Crystal; Space group; System; Functional; Result
Rb3ScF6; Fm-3m; -; MVS; median of the energy distribution of optical transitions 17.31 eV
LiICl2; P63/mmc, no. 194; external pressure of 1 GPa; TASK; median of the energy distribution of optical transitions 8.680 eV
potassium aluminum selenide (KAlSe2); I4/mcm, no. 140; +2.4% biaxial strain in (001), no Poisson relaxation; revTPSS; "median of the energy distribution of optical transitions 6.145 eV; strain energy 4.667 meV/atom; avg. in-plane stress (+ = tension) 1.137 GPa"
barium lead oxide (Ba3PbO4); Amm2, no. 38; -; Hartree-Fock; median of the energy distribution of optical transitions 14.98 eV
Ag6Si2O7; P2/c, no. 13; uniaxial strain ε = +3% along [010]; r2SCAN; "median of the energy distribution of optical transitions 5.950 eV; strain energy 1.959 meV/atom; longitudinal stress in uniaxial tension (+) or compression (−) 1.770 GPa"
tin sulfide (SnS2); P63/mmc, no. 194; -; r2SCAN+D3(BJ); median of the energy distribution of optical transitions 5.067 eV
SrTaNO2; Pmc21, no. 26; uniaxial strain ε = +2% along [010]; r2SCAN; "median of the energy distribution of optical transitions 6.510 eV; strain energy 3.555 meV/atom; longitudinal stress in uniaxial tension (+) or compression (−) 4.314 GPa"
HBr3; P21/m; -; r2SCAN+D3(BJ); median of the energy distribution of optical transitions 7.516 eV
Hg2Cd6S7Se; P3m1, no. 156; -; r2SCAN; median of the energy distribution of optical transitions 5.319 eV
Cu2HgSiSe4; Pmn21; -; EV93; median of the energy distribution of optical transitions 3.764 eV
calcium niobium vanadium oxide (CaNbVO6); Cm, no. 8; +4.5% shear, axes [010] and [100]; r2SCAN; "median of the energy distribution of optical transitions 6.649 eV; strain energy 4.295 meV/atom; shear component of the stress tensor 2.368 GPa"
N; Pa-3, no. 205; -; r2SCAN; median of the energy distribution of optical transitions 12.15 eV